crystal, space group, case, method, theoretical band-gap energy [eV]
monoclinic Al2Te2S3, C2/m, -, PBE0, 1.88
tetragonal YLa2Sb2, P4/mbm, "(100) face, d_slab = 12.5 Å", DFT-HSE06, 0.00
rhombohedral Al3InP2Sb2, R3m, -, DFT-HSE06, 1.17
orthorhombic Ni2Sc2Si, Immm, "(100) face, d_slab = 7.8 Å", DFT-HSE06, 0.00
CaCuP2, -, "(100) film, about 10 Å thick (on the ordered crystal's own axes), with Sr for the outermost Ca", DFT-HSE06, 0.00
monoclinic Al5Ti2, C2/m, "(100) face, d_slab = 5.7 Å", DFT-HSE06, 0.00
trigonal TiLiRb2Cl6, P-3m1, -, DFT-PBEsol, 0.00
tetragonal titanium orthosilicate, P-42_1m, "(100) face, d_slab = 8.7 Å", r2SCAN+D3(BJ)-ATM, 2.54